{"formula": "GaInCa₃", "sg": "Cmcm, #63", "case": "(001) surface plane, film thickness 10.5 Å", "xc": "DFT-HSE06", "calculated E_gap [eV]": 0.00}
{"formula": "GaFe₂Si", "sg": "P4/mmm, #123", "case": "Co atom occupying a Fe lattice site (CoFe), site fraction 1/16", "xc": "DFT-PBEsol", "remark": "doubtful", "net spin magnetisation per cell [μB]": 0.002}
{"formula": "Zr2InN", "sg": "P63/mmc", "case": "Sc substituting for Zr, 1 in 16", "xc": "DFT-PBEsol", "density of electronic states g(E) within roughly 0.4 eV on either side of the Fermi level [states/eV per atom]": 0.392}
{"formula": "pyrite-type palladium diselenide", "case": "Na atom occupying a Pd lattice site (NaPd), site fraction 1/8", "xc": "r2SCAN+SOC", "density of electronic states g(E) within roughly 0.4 eV on either side of the Fermi level [states/eV per atom]": 0.523}
{"formula": "L12 zirconium trialuminide", "sg": "Pm-3m, #221", "case": "vanadium atom occupying a Zr lattice site, site fraction 1/8", "xc": "DFT-r2SCAN", "lattice parameter a [Å]": 4.061, "⟨d_NN⟩ (dopant site, 12-fold coordination) [Å]": 2.816, "change in average atomic volume [%]": -1.770}
{"formula": "SrIr2Ge2", "sg": "I4/mmm", "case": "(100) surface, 4.2 Å film", "xc": "DFT-PBEsol", "WF [eV]": 4.08}
{"formula": "Nb2Pt", "case": "(101) film, about 12 Å thick", "xc": "DFT-HSE06", "calculated E_gap [eV]": 0.00}
{"formula": "IrPdTe₃", "sg": "Cmc2₁, #36", "case": "(110) surface plane, film thickness 8.0 Å", "xc": "BEEF-vdW", "WF [eV]": 5.07}
{"formula": "WMn₂Ba₃O₉", "sg": "P-3m1, #164", "case": "neutral Mn vacancy (VMn), 30 atoms per supercell", "xc": "BEEF-vdW", "calculated maximum gap around the Fermi energy [eV]": 0.526, "calculated ε(lowest unoccupied) − ε(highest occupied) [eV]": 0.042}
{"formula": "Mn₅B₂Ge", "sg": "I4/mcm, #140", "xc": "SCAN+rVV10", "remark": "doubtful: it includes the strain energy of another functional's geometry", "formation energy [eV per atom]": -0.30}
{"formula": "Cd₃ZnCs₄As₄", "sg": "I-42m, #121", "xc": "DFT-PBEsol", "G_H [GPa]": 14.08, "Hill Young's modulus E_H [GPa]": 34.45, "maximum zone-centre phonon frequency ω_max of the modelled cell [cm⁻¹]": 176.1, "energy of mixing ΔE_mix (reference states: CsCdAs and CsZnAs, both in space group P4/nmm) [meV/atom]": 8.933, "VRH Poisson's ratio": 0.223, "polycrystalline longitudinal sound velocity [km s⁻¹]": 2.630}
{"formula": "Ir5Rh", "sg": "Amm2", "case": "(110) surface, 5.8 Å film", "xc": "BLYP", "WF [eV]": 4.34}
{"formula": "Ga4AlAs5", "sg": "Cm", "xc": "MACE-MPA-0 (machine-learned potential)", "remark": "without LO-TO splitting", "ω_max(Γ) [cm⁻¹]": 332}
{"formula": "Zn₃MgCa₂", "sg": "R-3m, #166", "case": "neutral Ca antisite on the Mg site (CaMg), 24-atom host supercell, chemical potentials taken from the elemental phases", "xc": "PET-MAD-S 1.6 (machine-learned potential)", "E_form [eV]": 0.83}
{"formula": "Hf₂TiC₂N", "sg": "P3m1, #156", "case": "neutral C vacancy (VC) (next to 3 Hf and 3 Ti), 24 atoms per supercell", "xc": "r2SCAN+SOC", "density of electronic states g(E) within roughly 0.4 eV on either side of the Fermi level [states/eV per atom]": 0.256}
{"formula": "LiRb₂As", "sg": "Cmcm, #63", "case": "Cd atom occupying a Li lattice site (CdLi), site fraction 1/8", "xc": "DFT-PBEsol", "calculated maximum gap around the Fermi energy [eV]": 0.539, "calculated ε(lowest unoccupied) − ε(highest occupied) [eV]": 0.000}
{"formula": "Cu8Al3", "sg": "C2/m", "case": "(100) surface, 8.0 Å film", "xc": "DFT-HSE06", "WF [eV]": 4.30}
{"formula": "NiSrGe₂", "sg": "R-3m, #166", "case": "(11-20) surface plane, film thickness 8.0 Å", "xc": "DFT-HSE06", "density of electronic states g(E) within roughly 0.2 eV on either side of the Fermi level [states/eV per atom]": 0.383}
{"formula": "CaSb", "sg": "P63/mmc", "xc": "DFT (LDA)", "formation energy [eV per atom]": -0.96}
{"formula": "Ga₅In₃As₈", "sg": "R3m, #160", "xc": "DFT-HSE06", "calculated maximum gap around the Fermi energy [eV]": 0.613, "calculated ε(lowest unoccupied) − ε(highest occupied) [eV]": 0.613}
{"formula": "LaSrAs₂O₈", "sg": "I-4, #82", "case": "neutral O vacancy (VO) (site 2 of 2), 24 atoms per supercell", "xc": "DFT-r2SCAN", "average displacement of first-nearest-neighbor atoms away from the defect site [Å]": 0.937, "maximum host-atom displacement [Å]": 0.954}
{"formula": "Al₅Ti", "sg": "C2/m, #12", "case": "(010) surface plane, film thickness 12.8 Å", "xc": "DFT-r2SCAN", "surface energy σ [J/m^2]": 0.90}
{"formula": "Ni₁₂Sc₂P₇", "sg": "P-6, #174", "case": "neutral Sc vacancy (VSc) (18-fold site), 42 atoms per supercell", "xc": "DFT-r2SCAN", "average displacement of first-nearest-neighbor atoms away from the defect site [Å]": -0.007, "maximum host-atom displacement [Å]": 0.024}
{"formula": "NiK₂O₂", "case": "(110)-cut slab, around 11 Å in thickness", "xc": "N12-SX", "net magnetic moment μ [Bohr magnetons per atom]": 0.40}